Computed values

Compound & Space group & Functional & Result \\
\hline
PdSnTe & Pca21 & DFT-r2SCAN & ħω_p 1.61 eV; RMS Fermi velocity 3.66 ×10⁵ m/s; ρ0 × λ 75.4 ×10⁻¹⁶ Ω m²; lowest Drude plasma frequency 1.45 eV; Drude plasma energy (maximum over directions) 1.72 eV; resistivity scaling figure of merit ρλ for the best axis 66.6 ×10⁻¹⁶ Ω m² \\
PtZnAl intermetallic & Cmcm & DFT-r2SCAN & ħω_p 7.01 eV; RMS Fermi velocity 9.96 ×10⁵ m/s; ρ0 × λ 10.4 ×10⁻¹⁶ Ω m²; lowest Drude plasma frequency 6.31 eV; Drude plasma energy (maximum over directions) 7.73 eV; resistivity scaling figure of merit ρλ for the best axis 8.89 ×10⁻¹⁶ Ω m² \\
Pt2Ag2Au3 & C2/m & DFT-r2SCAN & ħω_p 5.42 eV; RMS Fermi velocity 7.32 ×10⁵ m/s; ρ0 × λ 13.1 ×10⁻¹⁶ Ω m²; lowest Drude plasma frequency 5.12 eV; Drude plasma energy (maximum over directions) 5.65 eV; resistivity scaling figure of merit ρλ for the best axis 11.9 ×10⁻¹⁶ Ω m² \\
SrRu2Ga2C & P4/mmm & DFT-r2SCAN & ħω_p 3.31 eV; RMS Fermi velocity 5.44 ×10⁵ m/s; ρ0 × λ 25.6 ×10⁻¹⁶ Ω m²; lowest Drude plasma frequency 3.17 eV; Drude plasma energy (maximum over directions) 3.37 eV; resistivity scaling figure of merit ρλ for the best axis 23.2 ×10⁻¹⁶ Ω m² \\
TiCoRuSi (titanium cobalt ruthenium silicide) & F-43m & DFT-r2SCAN & ħω_p 3.00 eV; RMS Fermi velocity 3.68 ×10⁵ m/s; ρ0 × λ 20.5 ×10⁻¹⁶ Ω m² \\
VRh2Pt intermetallic & Ama2 & DFT-r2SCAN & ħω_p 3.90 eV; RMS Fermi velocity 3.18 ×10⁵ m/s; ρ0 × λ 11.6 ×10⁻¹⁶ Ω m²; lowest Drude plasma frequency 3.80 eV; Drude plasma energy (maximum over directions) 3.96 eV; resistivity scaling figure of merit ρλ for the best axis 10.8 ×10⁻¹⁶ Ω m² \\
NbCoIrZn intermetallic & F-43m & DFT-r2SCAN & ħω_p 2.69 eV; RMS Fermi velocity 3.49 ×10⁵ m/s; ρ0 × λ 25.0 ×10⁻¹⁶ Ω m² \\
PdRh2Te4 & C2/m & DFT-r2SCAN & ħω_p 3.65 eV; RMS Fermi velocity 5.09 ×10⁵ m/s; ρ0 × λ 19.8 ×10⁻¹⁶ Ω m²; lowest Drude plasma frequency 2.84 eV; Drude plasma energy (maximum over directions) 4.05 eV; resistivity scaling figure of merit ρλ for the best axis 16.0 ×10⁻¹⁶ Ω m² \\
BaNi2Rh & R3m & DFT-r2SCAN & ħω_p 2.09 eV; RMS Fermi velocity 2.21 ×10⁵ m/s; ρ0 × λ 31.3 ×10⁻¹⁶ Ω m²; lowest Drude plasma frequency 0.75 eV; Drude plasma energy (maximum over directions) 2.50 eV; resistivity scaling figure of merit ρλ for the best axis 22.0 ×10⁻¹⁶ Ω m² \\
SrNi2P2 (strontium nickel phosphide) & I4/mmm & DFT-r2SCAN & ħω_p 4.89 eV; RMS Fermi velocity 5.11 ×10⁵ m/s; ρ0 × λ 10.8 ×10⁻¹⁶ Ω m²; lowest Drude plasma frequency 3.05 eV; Drude plasma energy (maximum over directions) 5.58 eV; resistivity scaling figure of merit ρλ for the best axis 8.33 ×10⁻¹⁶ Ω m² \\
ThCr2Si2-type LaCo2P2 & - & DFT-r2SCAN & ħω_p 3.71 eV; RMS Fermi velocity 4.19 ×10⁵ m/s; ρ0 × λ 15.8 ×10⁻¹⁶ Ω m²; lowest Drude plasma frequency 2.56 eV; Drude plasma energy (maximum over directions) 4.16 eV; resistivity scaling figure of merit ρλ for the best axis 12.9 ×10⁻¹⁶ Ω m² \\
YCu5 intermetallic & F-43m & DFT-r2SCAN & ħω_p 3.51 eV; RMS Fermi velocity 3.44 ×10⁵ m/s; ρ0 × λ 16.4 ×10⁻¹⁶ Ω m² \\